DFT-r2SCAN predicts that MgTa2Se2S2 (Pnnm) (remark: doubtful) has a mean electron effective mass of 0.61 m_e.

When TiO2 (anatase, I41/amd) is measured, the electron mass is 1 m_e (smallest effective mass, slightly oxygen-deficient). revTPSS predicts that rutile titanium dioxide (remark: doubtful) has a mean electron effective mass of 0.84 m_e.